Simulation summary

RhPt2Zn in R-3m, rhombohedral | MACE-MPA-0 (machine-learned potential) | compression modulus: 216 GPa
Ca3Ga2Ge4 in C2/m, monoclinic | PET-MAD-S 1.6 (machine-learned potential) | compression modulus: 52 GPa
Pd3AgCu2 in P-3m1, trigonal | DFT-PBEsol | compression modulus: 176 GPa
In3AlSb3As in Pm, monoclinic | PET-OMAD-S (machine-learned potential) | compression modulus: 45 GPa